Crystal & Space group & System & Functional & Calculated band gap E$_g$ [eV] \\
\hline
In$_8$Te$_3$Se$_3$S$_2$ & - & two-dimensional (2D) nanosheet & HISS+SOC & 2.34 \\
CoCu$_3$Al$_6$ & P3m1 & (11$\bar{2}$0)-oriented surface, 4.1 Å film & r²SCAN & 0.00 \\
CaLaPd4Ge2 & P-6m2 & (11-20) surface, 4.3 Å film & HSE06 & 0.00 \\
Ta$_5$Rh$_4$Pd & P4/mmm & - & HSE03 & 0.00 \\
LaAu$_6$ & C2/c & (010)-oriented surface, 7.8 Å film & r²SCAN & 0.00 \\
TiV5Pt2 & P-4m2 & - & HSE06 & 0.00 \\
Mg$_3$Y$_3$Zn$_2$Al & - & thin film exposing the (10$\bar{1}$0) face, about 13 Å thick (on the ordered crystal's own axes), with La for the outermost Y & HSE06 & 0.00 \\
Ca$_4$AlGa$_3$O$_{10}$ & C2 & - & N12 & 2.89 \\
potassium hexafluorophosphate & R$\bar{3}$ & (11$\bar{2}$0)-oriented surface, 7.3 Å film & PBEsol & 7.38 \\
Sn2PtS6 & C2/m & - & HSE06@PBE & 1.97 \\
NaLiZnO2 & C2/m & (100) surface, 5.3 Å film & HISS & 4.10 \\
ordered YSe$_{1.5}$S$_{0.5}$ & P1 & - & PBEsol & 1.37 \\
ZnCd3STe3 & R3m & - & r²SCAN & 1.07 \\
SrYAuSe$_2$S & Pm & - & HSE06 & 1.30 \\
MgTi$_5$N$_6$ & C2/m & - & HSE06 & 0.00 \\
Ti$_4$NbRu$_5$ & P4/mmm & (110)-oriented surface, 6.5 Å film & PBEsol & 0.00 \\